Calculated properties

In-Zn-O in the amorphous phase (In:Zn at. ratio 1:3), Zn atom (bonded to 4 O; 3.19 Å from the defect) at interstitial H (charge -1; as H on metal; nearest metals In at 1.8 Å, Zn at 2.5 Å, Zn at 2.6 Å, Zn at 2.7 Å and Zn at 3.2 Å)
functional: r²SCAN
remark: such values missed their lab check; a learned potential made the glass; usually not the lowest form at this charge
quadrupole coupling C_Q of ⁶⁷Zn: -24.2 MHz
field-gradient asymmetry η: 0.64

Ga-Zn-O in the amorphous phase (Ga:Zn at. ratio 2:1), Zn atom (bonded to 4 O; 3.39 Å from the defect) at an O vacancy holding two H (charge +2; as one H on metal and a hydroxyl; the missing O was bonded to 2 Ga and 1 Zn; nearest metals Zn at 1.7 Å, Ga at 1.8 Å, Ga at 3.1 Å, Ga at 3.3 Å and Ga at 3.3 Å)
functional: r²SCAN
remark: such values missed their lab check; a learned potential made the glass; includes a lasting rearrangement of the glass
quadrupole coupling C_Q of ⁶⁷Zn: 27.9 MHz
field-gradient asymmetry η: 0.63

amorphous In-Ga-Zn oxide (In:Ga:Zn = 1:3:6), Zn atom (bonded to 4 O at 1.90 to 2.12 Å), defect-free, quenched sample 7
functional: HSE06 on r²SCAN geometries
remark: such values missed their lab check; a learned potential made the glass; the sign means little, as η is near 1
quadrupole coupling C_Q of ⁶⁷Zn: -24.4 MHz

amorphous In-Zn oxide (In:Zn = 1:2), Zn atom (with a share of the trapped electrons; neighbours O at 1.94, 1.95 and 2.00 Å; nearest metal In at 2.61 Å; 3.31 Å from the defect) at interstitial H (charge -1; as a hydroxyl; nearest metals In at 2.5 Å, In at 2.6 Å, In at 2.8 Å, In at 2.9 Å and In at 3.3 Å)
functional: LAK on r²SCAN geometries
remark: such values missed their lab check; a learned potential made the glass; metals trap two of the electrons, and in HSE06 such forms are almost never as stable as charge +1; includes a lasting rearrangement of the glass
quadrupole coupling C_Q of ⁶⁷Zn: 11.3 MHz
field-gradient asymmetry η: 0.43

amorphous Ga-Zn oxide (Ga:Zn = 1:5), Zn atom (bonded to 4 O at 1.93 to 2.09 Å), defect-free, quenched sample 7
functional: HSE06 on r²SCAN geometries
remark: such values missed their lab check; a learned potential made the glass
quadrupole coupling C_Q of ⁶⁷Zn: -18.7 MHz

amorphous In-Ga-Zn oxide (In:Ga:Zn = 1:1:2), Zn atom (bonded to 4 O; 2.52 Å from the defect) at an O vacancy holding two H (charge +2; as one H on metal and a hydroxyl; the missing O was bonded to 1 In, 1 Ga and 2 Zn; nearest metals Zn at 2.0 Å, Zn at 2.0 Å, In at 2.2 Å, Ga at 2.4 Å and Zn at 3.4 Å)
functional: LAK on r²SCAN geometries
remark: such values missed their lab check; a learned potential made the glass
quadrupole coupling C_Q of ⁶⁷Zn: 17.9 MHz

Ga-Zn-O in the amorphous phase (Ga:Zn at. ratio 1:1), Zn atom (neighbours O at 1.91, 1.94, 1.97 and 2.47 Å; nearest metal Ga at 2.80 Å; 2.73 Å from the defect) at an O vacancy (charge +2; the missing O was bonded to 2 Ga and 1 Zn; nearest metals Ga at 2.0 Å, Ga at 2.4 Å, Zn at 2.7 Å, Ga at 3.5 Å and Ga at 3.7 Å)
functional: LAK on r²SCAN geometries
remark: such values missed their lab check; a learned potential made the glass
quadrupole coupling C_Q of ⁶⁷Zn: 39.3 MHz
field-gradient asymmetry η: 0.45

InGaZnO<sub>4</sub> in the amorphous phase, Zn atom (bonded to 3 O; to 4 O without the defect; 2.16 Å from the defect) at an O vacancy with one H 4.0 Å away (charge -1; as H on metal; the missing O was bonded to 1 In, 1 Ga and 1 Zn; the metals nearest to the vacant site are Ga at 1.4 Å, In at 1.7 Å, Zn at 2.2 Å, Zn at 3.3 Å and In at 3.5 Å)
functional: LAK on r²SCAN geometries
remark: such values missed their lab check; a learned potential made the glass; metals trap two of the electrons, and in HSE06 such forms are almost never as stable as charge +1
quadrupole coupling C_Q of ⁶⁷Zn: 50.9 MHz

amorphous In-Zn oxide (In:Zn = 1:5), Zn atom (bonded to 4 O; 3.59 Å from the defect) at an O vacancy (charge 0; the missing O was bonded to 2 In and 2 Zn; nearest metals In at 1.2 Å, Zn at 2.0 Å, In at 2.5 Å, Zn at 2.7 Å and Zn at 3.6 Å)
functional: LAK on r²SCAN geometries
remark: such values missed their lab check; a learned potential made the glass
quadrupole coupling C_Q of ⁶⁷Zn: -17.8 MHz

In-Zn-O in the amorphous phase (In:Zn at. ratio 2:1), Zn atom (bonded to 4 O; 2.47 Å from the defect) (the higher in coupling of 2 such) at interstitial H (charge -1; as a hydroxyl; nearest metals Zn at 2.4 Å, Zn at 2.5 Å, Zn at 2.5 Å, Zn at 2.6 Å and In at 3.0 Å)
functional: r²SCAN
remark: such values missed their lab check; a learned potential made the glass; it may ionize in a larger cell; metals trap two of the electrons, and in HSE06 such forms are almost never as stable as charge +1
quadrupole coupling C_Q of ⁶⁷Zn: 16.1 MHz
field-gradient asymmetry η: 0.42

amorphous 2:1:3 indium-gallium-zinc oxide, Zn atom (bonded to 4 O at 1.94 to 2.08 Å), defect-free, melt-quenched sample 3
functional: r²SCAN
remark: such values missed their lab check; a learned potential made the glass
quadrupole coupling C_Q of ⁶⁷Zn: 19.2 MHz
field-gradient asymmetry η: 0.25

Ga-Zn-O in the amorphous phase (Ga:Zn at. ratio 1:2), Zn atom (bonded to 5 O at 1.99 to 2.23 Å), defect-free, melt-quenched sample 4
functional: r²SCAN
remark: such values missed their lab check; a learned potential made the glass
quadrupole coupling C_Q of ⁶⁷Zn: 16.2 MHz
field-gradient asymmetry η: 0.34

amorphous 5:1:6 indium-gallium-zinc oxide, Zn atom (bonded to 4 O; 2.88 Å from the defect) at interstitial H (charge -1; as H on metal; nearest metals In at 1.9 Å, In at 2.1 Å, Zn at 2.7 Å, Zn at 2.9 Å and In at 3.1 Å)
functional: HSE06 on r²SCAN geometries
remark: such values missed their lab check; a learned potential made the glass; usually not the lowest form at this charge; the sign means little, as η is near 1
quadrupole coupling C_Q of ⁶⁷Zn: -18.8 MHz

In-Zn-O in the amorphous phase (In:Zn at. ratio 1:1), Zn atom (bonded to 4 O; 2.51 Å from the defect) at an O vacancy with one H 4.2 Å away (charge +1; as H on metal; the missing O was bonded to 3 In and 1 Zn; the metals nearest to the vacant site are In at 2.0 Å, In at 2.3 Å, In at 2.5 Å, Zn at 2.6 Å and Zn at 2.6 Å)
functional: r²SCAN
remark: such values missed their lab check; a learned potential made the glass
quadrupole coupling C_Q of ⁶⁷Zn: 40.2 MHz
field-gradient asymmetry η: 0.06

amorphous 2:1:2 indium-gallium-zinc oxide, Zn atom (bonded to 4 O; 3.45 Å from the defect) at interstitial H (charge -1; as H on metal; nearest metals Zn at 1.6 Å, In at 1.9 Å, Ga at 3.4 Å, Zn at 3.5 Å and Zn at 3.5 Å)
functional: HSE06 on r²SCAN geometries
remark: such values missed their lab check; a learned potential made the glass; usually not the lowest form at this charge
quadrupole coupling C_Q of ⁶⁷Zn: 24.0 MHz

amorphous 1:1:4 indium-gallium-zinc oxide, Zn atom (bonded to 5 O; 3.99 Å from the defect) at interstitial H (charge -1; as H on metal; nearest metals In at 1.8 Å, In at 2.1 Å, Zn at 2.2 Å, Zn at 2.4 Å and Zn at 3.2 Å)
functional: r²SCAN
remark: such values missed their lab check; a learned potential made the glass; usually not the lowest form at this charge
quadrupole coupling C_Q of ⁶⁷Zn: -12.6 MHz
field-gradient asymmetry η: 0.80